{"formula": "ScCdInO4", "sg": "R3m", "xc": "PBE", "computed band gap [eV]": 1.22}
{"formula": "yttrium niobate", "sg": "#14", "case": "under biaxial strain of -1% in the (100) plane", "xc": "HSE06@PBE", "computed band gap [eV]": 4.17, "experimental value": "unstrained YNbO4 (C2/c): optical gap = 4.4 eV (luminescence excitation spectrum)"}